Calculated properties

With r²SCAN+rVV10 shifted to the HSE06 gap, we obtain for C₁₄H₈N₂O₆U in P1̄ an Abbe number of 9.5.
Calculations on CdIn₄Sb₄Se in R3m with HSE06 with spin–orbit coupling yield an intrinsic c-axis thermopower at room temperature of -235 μV K⁻¹, an intrinsic c-axis thermopower at 600 K of -198 μV K⁻¹ and an intrinsic c-axis thermopower at 900 K of -186 μV K⁻¹.
Calculations on a K-on-Ho antisite in CsK₂Ho(PO₄)₂ in P3̄m1 (Δμ at the growth limit of lowest defect ΔHf) with r²SCAN with HSE06 band edges (remark: further charges may be stable) yield a formation energy at the VBM for charge state -1 of 3.54 eV and a formation energy at the VBM for charge state -2 of 5.86 eV.
Calculations on Sr₂Pt₃Si₅ in Ibam with r2SCAN meta-GGA yield an A^U of 0.43.
With r2SCAN meta-GGA, we obtain for BaCa₂IrO₅ in Immm a shear modulus of elasticity of 72.9 GPa, a tensile modulus of 186 GPa, a ν of 0.27, a bulk modulus under hydrostatic loading of 136 GPa, an A^U of 0.75 and a B/G ratio of 1.88.
Calculations on EuAuAl in Pnma with r2SCAN meta-GGA yield a magnitude of e²qQ/h at the Au site of 304 MHz and a highest Au NQR frequency of 154 MHz.
With HSE06 hybrid DFT, we obtain for a random alloy of Zr0.875Cr0.125O2 in P21/c a calculated electronic band gap of 2.85 eV.
With r2SCAN meta-GGA, we obtain for Ba₃Mg₄Zn₄ in I4̄3m a plasma frequency of 2.04 eV, a root mean square (RMS) electron velocity on the Fermi surface of 2.33 ×10⁵ m/s and a ρ0 × λ of 30.2 ×10⁻¹⁶ Ω m².
With r²SCAN with spin–orbit coupling, we obtain for holes in ordered WSe₀.₅S₁.₅ in P6̄m2 (remark: The undoped crystal's own electrons and holes change the coefficient by 10 μV/K or more up to 10¹⁸ per cm³ at 900 K, and the second set's often at heavier doping and lower temperature too. Those values hang on the gap, and on giving electrons and holes the same relaxation time. r2SCAN usually makes a gap too narrow. HSE06 gives these bands a gap of 1.14 eV) a (PF/τ)_max (900 K) of 17 ×10¹⁰ W/(m K² s).
With r²SCAN+rVV10, we obtain for BaSr₃Pd in Pmn2₁ an EFG tensor eigenvalue Vzz for Ba of -4.72 ×10²¹ V/m², an EFG asymmetry (Ba) of 0.06, a magnitude of e²qQ/h at the Ba site of 27.0 MHz, a highest Ba NQR frequency of 13.5 MHz, an EFG tensor eigenvalue Vzz for Pd of 3.33 ×10²¹ V/m² and an EFG asymmetry (Pd) of 0.45.
With r²SCAN with spin–orbit coupling, we obtain for CrMnFeGa in I-4m2 a chromium orbital moment m_orb for S ∥ c of -0.013 μB, a manganese orbital moment m_orb for S ∥ c of 0.016 μB, a gallium orbital moment m_orb for S ∥ c of 0.003 μB, an orbital moment per Cr atom (M ∥ a) of -0.017 μB and an orbital moment per Mn atom (M ∥ a) of 0.013 μB.
Calculations on CuZn₃InS₅ in P1 with GW (G0W0@r²SCAN) yield a calculated smallest direct band-gap energy Eg,dir of 2.31 eV, a calculated energy gap including spin-orbit interaction of 2.30 eV and a calculated SOC-corrected minimum direct gap of 2.30 eV.
Calculations on n-type conduction in Bi₂Ge₃Se₆ in R3m with r²SCAN with spin–orbit coupling (remark: The undoped crystal's own electrons and holes change the coefficient by 10 μV/K or more up to 10²¹ per cm³ at 300 K, up to 10²¹ at 600 K and up to 10²¹ at 900 K, and the second set's often at heavier doping and lower temperature too. Those values hang on the overlap, and on giving electrons and holes the same relaxation time. r2SCAN can close a real gap. HSE06 gives these bands no gap) yield a thermopower at room temperature for a doping level of 1e+21 cm⁻³ of -1 μV K⁻¹.
Calculations on holes in TaNiB₂ in Pnma with HSE06 with spin–orbit coupling yield a thermopower at room temperature for a doping level of 1e+18 cm⁻³ of 4 μV K⁻¹ and a thermopower at room temperature for a doping level of 1e+21 cm⁻³ of 6 μV K⁻¹.
With HSE06 hybrid DFT, we obtain for Te on As's site in IrAs3 in Im-3 a (+1/-1) transition level above the valence band of 0.32 eV and a (+1/-1) transition level below the conduction band of 0.43 eV.
Calculations on Hf₂FeP in P2₁/m with r2SCAN meta-GGA yield a Weiss temperature θW of 214 K.
With r2SCAN meta-GGA, we obtain for Sr₅Au₂Sn in I4/mcm an EFG tensor eigenvalue Vzz for Au of -11.1 ×10²¹ V/m², an EFG asymmetry (Au) of 0.60, a magnitude of e²qQ/h at the Au site of 146 MHz and a highest Au NQR frequency of 77.3 MHz.
Calculations on Ca₃MnGa₃Ge₂ in P6̄2m with r²SCAN with spin–orbit coupling yield a μ_orb of Mn (spins ∥ [120]) of 0.013 μB and a manganese orbital moment m_orb for S ∥ c of 0.010 μB.
Calculations on SrAuIn in Pnma with r2SCAN meta-GGA yield an EFG tensor eigenvalue Vzz for Au of 23.6 ×10²¹ V/m² and an EFG asymmetry (Au) of 0.04.
With r²SCAN with spin–orbit coupling, we obtain for Fe₃CoB₄ in Pm a magnetocrystalline anisotropy K of 0.62 MJ/m³ and a magnetocrystalline anisotropy energy of 0.082 meV per magnetic atom.
Calculations on WMoSeS3 in P3m1 with r²SCAN+rVV10 and r²SCAN yield a Fröhlich coupling constant α for holes of 0.015, a polaron binding energy Ep (holes) of 0.60 meV and a polaron-renormalised hole mass of 0.88 m₀.
With r2SCAN meta-GGA, we obtain for ordered Y₂Ga₀.₅Al₀.₅ in C2/c an EFG asymmetry (Ga) of 0.10, an EFG tensor eigenvalue Vzz for Al of 2.78 ×10²¹ V/m² and an EFG asymmetry (Al) of 0.58.
Calculations on a native Ba interstitial in Ba₂Nb₂O₇ in Cmc2₁ with r²SCAN with HSE06 band edges yield a (+2/+1) double donor level below the conduction band of 0.31 eV.
Calculations on orthorhombic sodium manganese(III) oxide with r²SCAN with spin–orbit coupling yield a mL(Mn) with the spin axis along [0.09 1 0] of -0.018 μB and a manganese orbital moment m_orb for S ∥ c of 0.000 μB.